Calculated properties

According to DFT-PBE, RuNiGe2 (P21) (+1.5% biaxial strain in the (010) plane) has a longest center-to-vertex distance in the Ru coordination polyhedron of 3.040 Å and a lattice strain perpendicular to the (010) planes of -1.532 %.